Simulation summary

We ran MACE-MPA-0 (machine-learned potential) on PtFeNi2 [Pmmm, orthorhombic] (remark: not the ground state) and found that its shear modulus (Hill average) is 78.89 GPa, its Young's modulus (Hill average) is 209.0 GPa, its highest zone-centre vibration of the computed cell is 227.0 cm⁻¹, its Poisson's ratio (Hill average) is 0.325, its longitudinal speed of sound in a polycrystal is 4.994 km/s and its transverse speed of sound in a polycrystal is 2.545 km/s.
We ran Stillinger-Weber (force field) on Hg6TeS2Se3 [C2, monoclinic] and found that its shear modulus (Hill average) is 19.39 GPa, its Young's modulus (Hill average) is 52.04 GPa, its Poisson's ratio (Hill average) is 0.342, its longitudinal speed of sound in a polycrystal is 3.157 km/s, its transverse speed of sound in a polycrystal is 1.548 km/s and its elastic Debye temperature is 170.7 K.
When ZrO2 (zirconia) [P4_2/nmc, tetragonal] is calculated with PBEsol, the shear modulus (Hill average) is 76.91 GPa, the Young's modulus (Hill average) is 203.4 GPa, the elastic constant C11 is 372.7 GPa, the elastic constant C12 is 223.4 GPa and the elastic constant C13 is 65.43 GPa. In the lab, it shows a Young's modulus of 200 GPa (tetragonal (Y-TZP), ceramic, yttria-stabilised). In the lab, ZrO2 (phase not stated) shows a shear modulus of 95 GPa (ceramic, 298 K, dense, CaO-stabilised).
When AuMn2CoO4 [Pmmm, orthorhombic] is calculated with MACE-MPA-0 (machine-learned potential), the shear modulus (Hill average) is 31.28 GPa and the Young's modulus (Hill average) is 87.32 GPa.
We ran PET-MAD-S 1.6+D3(BJ) (machine-learned potential) on YSc2InN4 [P2/m, monoclinic] and found that its shear modulus (Hill average) is 125.5 GPa, its Young's modulus (Hill average) is 305.5 GPa, its Poisson's ratio (Hill average) is 0.217, its longitudinal speed of sound in a polycrystal is 7.688 km/s, its transverse speed of sound in a polycrystal is 4.623 km/s and its elastic Debye temperature is 658.5 K.
When In2GaAlO6 [P-6m2, hexagonal] is calculated with PBE, the shear modulus (Hill average) is 79.62 GPa, the Young's modulus (Hill average) is 207.4 GPa, the elastic constant C11 is 269.3 GPa, the elastic constant C12 is 136.8 GPa and the elastic constant C13 is 122.8 GPa.
When InGa3Al2N6 [Cm] is calculated with PET-OMAD-S (machine-learned potential), the shear modulus (Hill average) is 93.47 GPa, the Young's modulus (Hill average) is 238.2 GPa, the Poisson's ratio (Hill average) is 0.274, the Vickers hardness (empirical estimate) is 14.11 GPa, the longitudinal speed of sound in a polycrystal is 7.411 km/s and the transverse speed of sound in a polycrystal is 4.134 km/s.
We ran PET-OMAD-S (machine-learned potential) on In3Ga2Sb3As2 [Imm2, orthorhombic] and found that its shear modulus (Hill average) is 23.16 GPa and its Young's modulus (Hill average) is 59.88 GPa.